Formula  Case  Method  Remark  Result
sublimation 1/2 Ga2(C6H15OSi)4H2(s) → GaC12H31O2Si2(g) (C6H15OSi has SMILES CC(C)(C)[Si](C)(C)[O-])  molecular crystal, space group Pbcn, 4 formula units per primitive cell, hypothetical packing copied from the Al analogue  r²SCAN-D4//rev-vdW-DF2  the same calculation in rev-vdW-DF2 missed its lab check on differences between like compounds  static sublimation energy (no vibrations) 181.1 kJ/mol; sublimation enthalpy at 298 K (estimated as the static energy minus 2RT) 176.1 kJ/mol
one Br atom on isolated single-layer graphene with a 6-atom vacancy of one ring  -  RPBE-D3(0) on r²SCAN+rVV10 geometries  barely checked against measurements; a lower site may be missing  binding energy (at its deepest site, against the free atom, positive if bound) 4.36 eV; energy relative to ½ Br2 (at its deepest site) -3.25 eV; energy relative to an adatom on the pristine sheet (at its deepest site) -3.56 eV
SiH4 adsorbed on Ru/Si-terminated CsCl-type RuSi(110) precovered with 2.1 tmm per nm²  0.97 nm² cell, tmm: trimethylenemethane  optB88-vdW//rev-vdW-DF2  the same calculation in rev-vdW-DF2 missed its lab check on clean surfaces; it may split as it lands  adsorption energy (negative if bound) -1.46 eV
Rh(EtCp)(CO)2 adsorbed on Rh(111) precovered with 7.6 CO per nm²  1.57 nm² cell  rev-vdW-DF2  this method missed its lab check on clean surfaces  adsorption energy (negative if bound) -2.94 eV